rev-vdW-DF2 run on SiO2(101) (α-cristobalite, 4.9 single silanols/nm²), band of the antisymmetric C-H stretch of CH3 bonded to N (the lower in wavenumber of 2 such; 7 modes per cell) at the reacting site after the step O-H* + Mo(NMe2)4 → O-Mo(NMe2)3* + HNMe2, 1.6 nm² cell (remark: the product may have lower forms) finished: mean length of the bonds involved in the stretch = 1.108 Å